Calculated properties

According to PET-OMat-S (machine-learned potential), TaMoNiAl9 (R3) has an E_f of -0.2 eV per atom.